DFT results

Q: What does GGA-PBEsol give for CdHgSTe in P3m1 (+1% biaxial strain in the (0001) plane)?
A: The strain along the (0001) plane normal is -0.812 %.

Q: What does PET-OMAD-S (machine-learned potential) give for GeScSb3Te7 in P3m1, trigonal (remark: doubtful: it includes the strain energy of another functional's geometry)?
A: The heat of formation is -0.33 eV/atom.

Task: estimate the Stillinger-Weber (force field) result for ZnHgSTe in R3m, rhombohedral.
Answer: lowest optical-branch frequency at the BZ center (negative for an imaginary mode) 59.99 cm⁻¹

Q: What does GGA-PBE give for In7CCl12 in R-3, rhombohedral?
A: The average DOS within approximately ±0.4 eV of the Fermi level is 0.180 states/eV per atom.